DFT results

* GaInS$_{4}$Sr [I222]: DFT-LDA (remark: doubtful: it includes the strain energy of another functional's geometry) energy of mixing from SrIn2S4 and SrGa2S4 in the I422 structure 5.078 meV/atom
* Cl$_{6}$Cs$_{2}$FeNa double perovskite [Fm$\bar{3}$m], (110) slab, film thickness 14.5 Å: DFT (PBEsol) electron affinity 5.6 eV
* K$_{2}$Li$_{2}$SnTe$_{4}$, slab model of the (110) surface, thickness ≈ 9 Å, indices referred to the ordered cell, S substituted for the outermost Te: TM electron affinity 3.6 eV
* TiVMoCo [F-43m], (110) surface, 6.3 Å film: r2SCAN meta-GGA work function 4.6 eV